Calculated properties

[LAK] elemental antimony (space group Pm-3m, cubic): electronic density of states near the Fermi level (within about 0.2 eV) = 0.481 states/eV per atom, avg. Fermi velocity vF = 15.83 10⁵ m/s